First-principles data

At the DFT-PBE level, In4Tl4I3ClBr4 in I4mm (remark: doubtful: the cell and its end members may not have kept one structure) shows a mixing enthalpy with respect to P4mm TlInClBr and P4mm TlInIBr of 4.070 meV per atom.

According to DFT (LDA), In4Tl4ICl3Br4 in I4mm (remark: doubtful: the cell and its end members may not have kept one structure) has a mixing enthalpy with respect to P4mm TlInClBr and P4mm TlInIBr of 8.202 meV per atom.